Simulation summary

crystal	symmetry	method	remark	result
β-BiCsS2	No. 14	r2SCAN+rVV10	-	bulk modulus K 22 GPa
CaCu5-type Ni5Y	-	DFT-r2SCAN	not an altermagnet	degree of spin polarisation of a current flowing in the best direction 0.00 %; max. AM spin splitting 0.00 eV; average AM spin splitting 0.000 eV